[PBEsol ΔSCF on r2SCAN+rVV10 geometries] fluorinated bixbyite In2O3(111) at a bridging F coverage of 3.4 nm⁻², surface In atom (bonded to 4 O, and to 2 F of the adsorbate; 1.1 Å below the adsorbate-free surface's top heavy atom; one of 2 alike) beside reacted MoF6 (split into F5MoO (with O from the slab, on In) and F (on In)), coverage 0.56 per nm² (remark: its lab check passed, but had no case like this; other products may be lower): In 3d5/2 chemical shift referenced to the substrate's own In 3d5/2 line = 0.38 eV